formula; space group; functional; result
In3AlAs3Sb; Pmm2, #25; BEEF-vdW; lowest optical phonon at the zone centre (negative if imaginary) 35.45 cm⁻¹
BaSrPt2Ga2Sn4; Amm2, #38; r²SCAN; density of states within about 0.2 eV of the Fermi level 0.311 states/eV per atom
Rb2Zn2AsSb; P-6m2, #187; r²SCAN; volume 31.1 Å³/atom
LuHfNbO6; P-31c, #163; r²SCAN; calculated band gap 3.95 eV